DFT results

Formula	Symmetry	Case	Functional	Remark	Result
Zn2PN3	Cmc2_1	+2% uniaxial strain along [100]	r2SCAN+D3(BJ)	-	direction-averaged optical dielectric constant 5.035; directionally averaged long-wavelength refractive index 2.244
Zn2GeTe4	I-42m	+1.5% uniaxial strain along [100]	PBEsol	without LO-TO splitting	maximum zone-center phonon frequency (no LO-TO splitting) 221 cm⁻¹
V2Mn3	I4/mmm	on the lattice of V2Ru3	PBEsol	doubtful	calculated electronic band gap 0.0 eV
CaMg2Al2Se6	P1	-	DD-r2SCANH	-	calculated minimum direct band gap 3.734 eV